Relaxed structures from a DFT study of Sr on Al's site in In3AlAs4 (P-43m)

They can include metastable forms and reference structures, such as a clean host or a free molecule. Learned potentials proposed many of the starting structures, and made any amorphous part.

A periodic cell (Al5As24In18Sr, charge +1), relaxed in DD-RSH-CAM:
48
Lattice="-5.9727 -5.9727 5.9727 -5.9727 5.9727 5.9727 -5.9727 0 -11.9455" pbc="T T T"
As -10.553 -1.544 -7.363
As -7.472 1.347 -7.429
In -8.789 -2.954 -6.001
Al -5.965 -0.001 -6.041
In -9.023 2.963 -6.046
Sr -11.943 -5.079 -5.938
As -10.532 1.396 -4.571
As -4.59 1.445 -4.648
As -13.319 4.543 -4.592
As -7.316 -1.389 -4.514
As -9.989 -4.148 -4.006
In -3.12 -0.159 -3.147
In -14.928 -0.186 -2.971
In -8.974 -0.008 -3.027
In -12.007 2.937 -3.039
In -5.982 2.954 -3.028
In -11.982 -2.942 -2.815
As -13.373 1.341 -1.462
As -7.407 1.413 -1.465
As -4.527 -1.479 -1.395
As -10.51 -1.345 -1.364
As -10.553 4.454 -1.431
Al -5.95 0.025 -0.062
In -8.953 -2.953 -0.004
In -8.959 2.932 -0.006
Al -11.967 0.025 0.071
As -13.395 -1.486 1.391
As -7.405 -1.355 1.375
As -7.376 4.454 1.428
As -10.512 1.421 1.464
As -4.547 1.353 1.462
In -5.935 -2.963 2.826
In -3.001 -0.19 2.959
In -8.946 -0.008 3.019
In -11.938 2.959 3.025
In -5.915 2.951 3.04
In -14.812 -0.169 3.129
As -7.894 -4.194 4.034
As -10.605 -1.387 4.508
As -13.336 1.439 4.63
As -7.384 1.394 4.563
As -4.61 4.564 4.596
In -9.126 -2.958 5.978
Al -5.975 -0.054 5.974
Al -11.963 -0.009 6.035
In -8.902 2.956 6.029
As -7.37 -1.549 7.358
As -10.453 1.345 7.414

A periodic cell (Al5As24In18Sr, charge +1), relaxed in DD-RSH-CAM:
48
Lattice="-5.9727 -5.9727 5.9727 -5.9727 5.9727 5.9727 -5.9727 0 -11.9455" pbc="T T T"
As -10.552 -1.543 -7.362
As -7.475 1.349 -7.425
In -8.776 -2.94 -6.013
Al -5.967 0.001 -6.037
In -9.015 2.959 -6.028
Sr -11.947 -5.115 -5.943
As -10.529 1.388 -4.566
As -4.586 1.438 -4.635
As -13.336 4.526 -4.576
As -7.317 -1.39 -4.512
As -9.966 -4.121 -3.984
In -3.135 -0.17 -3.157
In -14.921 -0.175 -2.973
In -8.969 -0.008 -3.02
In -11.992 2.938 -3.031
In -5.985 2.953 -3.024
In -11.994 -2.932 -2.803
As -13.368 1.346 -1.463
As -7.406 1.412 -1.465
As -4.537 -1.477 -1.394
As -10.504 -1.353 -1.364
As -10.548 4.46 -1.424
Al -5.959 0.023 -0.056
In -8.956 -2.969 -0.007
In -8.96 2.928 -0.006
Al -11.962 0.025 0.065
As -13.386 -1.483 1.392
As -7.415 -1.368 1.373
As -7.378 4.459 1.419
As -10.512 1.419 1.465
As -4.553 1.355 1.463
In -5.918 -2.948 2.811
In -3.006 -0.178 2.964
In -8.95 -0.007 3.012
In -5.932 2.949 3.031
In -11.936 2.957 3.021
In -14.795 -0.174 3.143
As -7.929 -4.153 3.997
As -10.601 -1.392 4.505
As -13.334 1.431 4.623
As -7.388 1.386 4.559
As -4.594 4.544 4.579
In -9.139 -2.944 5.997
Al -5.975 -0.051 5.974
Al -11.956 -0.008 6.032
In -8.91 2.953 6.014
As -7.368 -1.548 7.361
As -10.447 1.347 7.413

A periodic cell (Al5As24In18Sr, charge +1, net moment 2 μB), relaxed in HSE06:
48
Lattice="-5.9727 -5.9727 5.9727 -5.9727 5.9727 5.9727 -5.9727 0 -11.9455" pbc="T T T"
As -7.455 1.353 -7.434
Sr -11.951 -5.249 -5.951
In -8.789 -2.919 -6.026
Al -5.959 0 -6.032
In -8.991 2.94 -6.017
As -10.521 1.391 -4.554
As -4.575 1.433 -4.611
As -7.322 -1.39 -4.518
As -9.979 -4.1 -4.002
In -3.12 -0.159 -3.13
In -14.912 -0.145 -2.972
In -8.969 -0.017 -3.01
In -11.984 2.928 -3.013
In -5.982 2.958 -3.015
In -11.999 -2.917 -2.813
As -7.414 1.42 -1.471
As -4.538 -1.483 -1.398
As -10.504 -1.364 -1.358
As -13.371 1.355 -1.445
As -10.539 4.466 -1.434
Al -5.967 0.025 -0.063
In -8.959 -2.986 -0.005
In -8.961 2.935 -0.005
Al -11.954 0.026 0.07
As -13.383 -1.486 1.398
As -7.415 -1.374 1.362
As -4.547 1.359 1.444
As -7.386 4.464 1.428
As -10.504 1.424 1.47
In -5.912 -2.927 2.815
In -3.013 -0.148 2.969
In -8.95 -0.018 3.004
In -5.937 2.937 3.01
In -11.937 2.961 3.012
In -14.803 -0.159 3.122
As -7.926 -4.116 4.005
As -10.597 -1.39 4.515
As -7.396 1.39 4.547
As -4.547 4.492 4.539
As -4.578 -1.518 4.575
As -13.343 1.43 4.604
In -9.129 -2.922 6.014
Al -11.964 -0.004 6.029
Al -5.976 -0.031 5.973
In -8.933 2.933 6.006
As -7.371 -1.522 7.369
As -10.465 1.349 7.425
As -7.412 4.476 7.41
